glassy ZrSiO4, reaction Si-O + NH3 → Si-NH2 + H-O of one molecule with one Si-O bond, at one 1.67 Å bond picked for a low transition state, with the attacked Si bonded to 4 O, and the leaving O to 1 Si and 2 Zr at angles of 98° and 105° to the bond by r²SCAN on r²SCAN+rVV10 geometries (remark: the same calculation in r2SCAN+rVV10 missed its lab check on reaction energies; a learned potential made the glass; other bonds change too; the search is unsure in glasses with a metal) => overall reaction energy from the free gas molecule and guest-free glass to the product (negative if downhill) -0.55 eV
tetragonal molybdenum disilicide (space group I4/mmm), (001) cleavage through a layer of substitutional Cu on Mo sites, C11b structure, 2.44 Cu per nm² or 1 per 4 primitive cells of the plane, neutral cell, cut between atomic planes 1.33 Å apart, with Si outermost on both sides by r2SCAN => decohesion energy without relaxation at a separation of 2.2 Å beyond the equilibrium interplanar spacing 3.905 J m-2, unrelaxed cleavage energy at full separation 4.223 J m-2
clean (-111) facet of m-HfO2, gain peak (mostly the antisymmetric deformation of CH3 bonded to N; the higher in wavenumber of 2 such) in the infrared difference spectrum (after less before, reacting groups only, field normal to the surface, 20 cm-1 line width) of the step SiMe2(NMe2)2 → SiMe2(NMe2)* + NMe2*, 1.3 nm² cell by r²SCAN+rVV10 (remark: not checked against measurements; the product may have lower forms) => IR intensity gain per cell, expressed as a single line of equal peak height 7.6 km/mol
P-doped Σ9 (114)[1-10] symmetric tilt grain boundary of fcc Cu, one solute atom per 1.08 nm² by r2SCAN (remark: not checked against measurements; the fracture surfaces are metastable) => solute segregation energy at the fracture surface, lowest-energy site of both surfaces, relative to a substitutional site in bulk Cu (negative means attraction to the surface) -1.26 eV
amorphous Ga-Zn mixed oxide with a molar Ga-to-Zn ratio of 1:2, Ga atom (bonded to 4 O; 2.88 Å from the defect) at interstitial H (charge -1; as H on metal; nearest metals Zn at 1.6 Å, Ga at 2.9 Å, Zn at 3.0 Å, Zn at 3.2 Å and Ga at 3.4 Å) by r2SCAN (remark: such values missed their lab check; a learned potential made the glass; usually not the lowest form at this charge) => nuclear quadrupole coupling constant C_Q of ⁷¹Ga 17.3 MHz, asymmetry η_Q of the quadrupole coupling tensor 0.67
tetragonal Al3 Ru2 (space group I4/mmm), Rh diffusion by exchange with a vacancy, on Ru's site, paired with a vacancy of Ru by PBEsol on r²SCAN geometries (remark: not checked against measurements) => E_b(solute–vacancy), with E_b > 0 for attraction 0.07 eV
amorphous In-Zn mixed oxide with a molar In-to-Zn ratio of 1:1, O atom (of a hydroxyl; neighbours Zn at 2.01 Å (which has 3 O), In at 2.17 Å (5 O); H at 1.001 Å; 1.0 Å from the defect) at an O vacancy holding two H (charge +2; as one H on metal and a hydroxyl; the missing O was bonded to 3 In and 1 Zn; nearest metals Zn at 1.8 Å, In at 2.2 Å, In at 2.3 Å, In at 2.8 Å and In at 3.0 Å) by LAK on r²SCAN geometries (remark: such values missed their lab check; a learned potential made the glass; the sign means little, as η is near 1) => ¹⁷O C_Q -4.24 MHz, asymmetry η_Q of the quadrupole coupling tensor 0.73
glassy GeS2, one HF molecule by rev-vdW-DF2 on r²SCAN+rVV10 geometries (remark: not checked against measurements; a learned potential made the glass) => overall permeation barrier along the optimal minimum-energy path (MEP) through the glass, referenced to the isolated gas species (5-cell median) -0.02 eV, 5-cell median of the bottleneck energy on the easiest diffusion path through the glass, relative to the most stable site 0.41 eV